{"compound": "Sr2VO4Cl", "space_group": "Pbcm", "system": "(010) surface, ending in Sr over 2 O", "method": "r²SCAN", "filled surface-state level above E_v [eV]": 0.20, "direction-averaged surface stress (tensile positive) [N/m]": -0.6}
{"compound": "CaIn", "space_group": "I4/mmm", "system": "(001) surface, ending in Ca over 4 In", "method": "r²SCAN", "E_vac − E_F [eV]": 2.69}
{"compound": "CaFe2O4-type strontium yttrate", "system": "Y_{i}", "method": "DD-RSH-CAM", "(3+/2+) triple donor level above the valence band [eV]": 5.62, "(3+/2+) triple donor level below the conduction band [eV]": 1.20, "(2+/1+) double donor level above the valence band [eV]": 5.63, "(2+/1+) double donor level below the conduction band [eV]": 1.19, "(1+/0) donor level above the valence band [eV]": 5.64, "(1+/0) donor level below the conduction band [eV]": 1.17}
{"compound": "Sc4PtCu2Al", "space_group": "R-3m", "system": "neutral Al vacancy, Al-rich", "method": "r²SCAN", "formation energy without structural relaxation [eV]": 2.29, "ΔM_tot [Bohr magnetons]": 0.0}